First-principles data

gaseous GaCl3(py), name: trichloro(pyridine)gallium by binary-encounter-Bethe (BEB) theory on Hartree-Fock orbitals with an ωB97M-V threshold (remark: not checked against measurements) => electron-impact TICS at 100 eV 22.0 Å², electron-impact TICS at 200 eV 17.7 Å², electron-impact TICS at 500 eV 10.5 Å², electron-impact TICS at 1000 eV 6.48 Å²
gaseous YCl2(OiPr), name: dichloro(isopropoxo)yttrium by binary-encounter-Bethe (BEB) theory on Hartree-Fock orbitals with an ωB97M-V threshold (remark: not checked against measurements; Hartree-Fock's electronic state may differ from DFT's) => electron-impact TICS at 100 eV 18.8 Å², electron-impact TICS at 200 eV 15.0 Å², electron-impact TICS at 500 eV 8.80 Å², electron-impact TICS at 1000 eV 5.33 Å²
gaseous GeMe3(O2CH), name: (formato)trimethylgermane by binary-encounter-Bethe (BEB) theory on Hartree-Fock orbitals with an ωB97M-V threshold (remark: not checked against measurements) => electron-impact TICS at 100 eV 15.7 Å², electron-impact TICS at 200 eV 12.7 Å², electron-impact TICS at 500 eV 7.58 Å², electron-impact TICS at 1000 eV 4.62 Å²
gaseous CHCl3, name: trichloromethane by binary-encounter-Bethe (BEB) theory on Hartree-Fock orbitals with an ωB97M-V threshold (remark: not checked against measurements) => electron-impact TICS at 100 eV 10.7 Å², electron-impact TICS at 200 eV 8.39 Å², electron-impact TICS at 500 eV 4.85 Å², electron-impact TICS at 1000 eV 2.92 Å²
gaseous BF2(NH2), name: aminodifluoroborane by binary-encounter-Bethe (BEB) theory on Hartree-Fock orbitals with an ωB97M-V threshold (remark: not checked against measurements) => electron-impact TICS at 100 eV 5.55 Å², electron-impact TICS at 200 eV 4.97 Å², electron-impact TICS at 500 eV 3.22 Å², electron-impact TICS at 1000 eV 2.03 Å²
gaseous TiO(OH)2, name: dihydroxooxotitanium by binary-encounter-Bethe (BEB) theory on Hartree-Fock orbitals with an ωB97M-V threshold (remark: not checked against measurements; its ionization threshold is unsure; Hartree-Fock's electronic state may differ from DFT's) => electron-impact TICS at 100 eV 8.21 Å², electron-impact TICS at 200 eV 7.12 Å², electron-impact TICS at 500 eV 4.49 Å², electron-impact TICS at 1000 eV 2.81 Å²
gaseous SiHCl2Br, name: bromodichlorosilane by binary-encounter-Bethe (BEB) theory on Hartree-Fock orbitals with an ωB97M-V threshold (remark: not checked against measurements) => electron-impact TICS at 100 eV 12.0 Å², electron-impact TICS at 200 eV 9.19 Å², electron-impact TICS at 500 eV 5.21 Å², electron-impact TICS at 1000 eV 3.11 Å²
gaseous AlCl2(OH), name: dichloro(hydroxo)aluminium by binary-encounter-Bethe (BEB) theory on Hartree-Fock orbitals with an ωB97M-V threshold (remark: not checked against measurements) => electron-impact TICS at 100 eV 9.70 Å², electron-impact TICS at 200 eV 7.68 Å², electron-impact TICS at 500 eV 4.49 Å², electron-impact TICS at 1000 eV 2.71 Å²
gaseous ScCl3(NHMe2), name: trichloro(dimethylamine)scandium by binary-encounter-Bethe (BEB) theory on Hartree-Fock orbitals with an ωB97M-V threshold (remark: not checked against measurements; Hartree-Fock's electronic state may differ from DFT's) => electron-impact TICS at 100 eV 19.1 Å², electron-impact TICS at 200 eV 15.1 Å², electron-impact TICS at 500 eV 8.80 Å², electron-impact TICS at 1000 eV 5.32 Å²
gaseous WFCl5, name: pentachlorofluorotungsten by binary-encounter-Bethe (BEB) theory on Hartree-Fock orbitals with an ωB97M-V threshold (remark: not checked against measurements; Hartree-Fock's electronic state may differ from DFT's) => electron-impact TICS at 100 eV 18.2 Å², electron-impact TICS at 200 eV 14.7 Å², electron-impact TICS at 500 eV 8.69 Å², electron-impact TICS at 1000 eV 5.28 Å²
gaseous YCl3(NHMe2), name: trichloro(dimethylamine)yttrium by binary-encounter-Bethe (BEB) theory on Hartree-Fock orbitals with an ωB97M-V threshold (remark: not checked against measurements; Hartree-Fock's electronic state may differ from DFT's) => electron-impact TICS at 100 eV 19.8 Å², electron-impact TICS at 200 eV 15.6 Å², electron-impact TICS at 500 eV 9.08 Å², electron-impact TICS at 1000 eV 5.48 Å²
gaseous CoF2(NH2), name: amidodifluorocobalt by binary-encounter-Bethe (BEB) theory on Hartree-Fock orbitals with an ωB97M-V threshold (remark: not checked against measurements; Hartree-Fock's electronic state may differ from DFT's) => electron-impact TICS at 100 eV 6.78 Å², electron-impact TICS at 200 eV 6.20 Å², electron-impact TICS at 500 eV 4.14 Å², electron-impact TICS at 1000 eV 2.66 Å²